We ran r²SCAN on Nb2TaC3 [Immm] and found that its density is 9.938 g/cm³, its mean distance to the nearest neighbour is 2.230 Å, its lattice constant a is 3.166 Å, its lattice constant b is 4.476 Å, its lattice constant c is 9.501 Å and its mean distance from the C site to its 6 nearest neighbours is 2.239 Å. We ran GGA-PBEsol on LiCuHBr [P3m1] and found that its density is 4.353 g/cm³, its mean distance to the nearest neighbour is 2.029 Å, its lattice constant a is 3.366 Å, its lattice constant c is 5.886 Å and its mean distance from the H site to its 4 nearest neighbours is 1.942 Å.